| Compound | System | Theory | Remark | log10(R_Mo(110)/R_SiO2) for uptake at 150 °C |
|---|---|---|---|---|
| bare Mo(110) versus amorphous SiO2 with 4.1 OH per nm² | initial uptake of triethylaluminium after the inhibitor (dimethylamino)trimethylsilane (100 Pa; a full layer wherever it stays), precursor at 10 Pa | transition-state theory on rev-vdW-DF2//r2SCAN+rVV10 (no better than guessing on published processes) | this method missed its lab check on sticking probabilities; first steps on ideal surfaces, not a film's selectivity; one patch of a glass that a learned potential made; the slab has a lower form; this approach missed its lab check on selectivity; uptake on Mo(110) may be too high; uptake on SiO2 may be too high | 22.1 |